Computed values

We ran DFT (r2SCAN) on SrMgO$_4$ [C2] (under biaxial strain of +1.5% in the (100) plane, other dimensions fixed) and found that its directionally averaged hole effective mass (harmonic mean) is 1.861 m0, its median optical transition energy is 9.995 eV, its E$_{strain}$ is 3.563 meV/atom and its mean in-plane stress σ$_∥$ (positive = tensile) is 3.506 GPa.
We ran DFT (r2SCAN) on AsInPbCl$_6$ [P312] and found that its directionally averaged hole effective mass (harmonic mean) is 0.544 m0.
We ran vdW-DF2 on SiC$_2$N$_4$ [Pn$\bar{3}$m] (remark: doubtful) and found that its directionally averaged hole effective mass (harmonic mean) is 0.919 m0.
We ran DFT (r2SCAN) on CsSrCO$_3$F [P$\bar{6}$m2] (remark: doubtful) and found that its directionally averaged hole effective mass (harmonic mean) is 2.117 m0.
We ran r²SCAN-L on orthorhombic perovskite KNbO$_3$ (shear strain of +1.5% between the [001] and [100] directions) (remark: doubtful) and found that its directionally averaged hole effective mass (harmonic mean) is 1.710 m0.
We ran r²SCAN+rVV10 on Ag$_2$HfBr$_5$I [I4mm] (remark: doubtful) and found that its directionally averaged hole effective mass (harmonic mean) is 1.215 m0.
We ran DFT (PBEsol) on CaAlCuS3 [Cmcm] (remark: doubtful) and found that its directionally averaged hole effective mass (harmonic mean) is 0.851 m0.
We ran AM05 on h-WO$_3$ [P6/mmm] (remark: doubtful) and found that its directionally averaged hole effective mass (harmonic mean) is 1.804 m0.
We ran MS-B86bl on BaP$_2$O$_4$H$_4$ [Ccce] (-1% axial strain in the [001] direction) and found that its directionally averaged hole effective mass (harmonic mean) is 1.550 m0.
When TaO$_2$ [I4$_1$/a] (shear strain of +4.5% between the [110] and [001] directions) is calculated with DFT (r2SCAN), the directionally averaged hole effective mass (harmonic mean) is 2.540 m0, the E$_{strain}$ is 7.631 meV/atom and the τ is 4.643 GPa.
When YAuOS [Cmme] (+2% biaxial strain in the (001) plane, other dimensions held) is calculated with OFR2, the directionally averaged hole effective mass (harmonic mean) is 0.361 m0, the E$_{strain}$ is 9.204 meV/atom and the mean in-plane stress σ$_∥$ (positive = tensile) is 4.284 GPa.
When C$_{14}$H$_8$N$_2$Se$_3$ [Pca2$_1$] is calculated with r²SCAN+D4, the directionally averaged hole effective mass (harmonic mean) is 3.992 m0.
We ran rev-vdW-DF2 on GeIBr$_2$ [C2/m] (remark: doubtful) and found that its directionally averaged hole effective mass (harmonic mean) is 2.414 m0.
We ran DFT (PBEsol) on Cd$_5$HgS$_3$Se$_3$ [P3m1] (remark: doubtful: the gap is so narrow that the bands may be inverted) and found that its directionally averaged hole effective mass (harmonic mean) is 0.134 m0.
We ran DFT (r2SCAN) on YScAl$_2$N$_4$ [I$\bar{4}$m2] and found that its directionally averaged hole effective mass (harmonic mean) is 0.442 m0 and its median optical transition energy is 6.873 eV.
We ran TASK on Cd$_7$BeS$_6$Se$_2$ [P3m1] ((11$\bar{2}$0) in-plane biaxial strain of +2%) and found that its directionally averaged hole effective mass (harmonic mean) is 0.563 m0.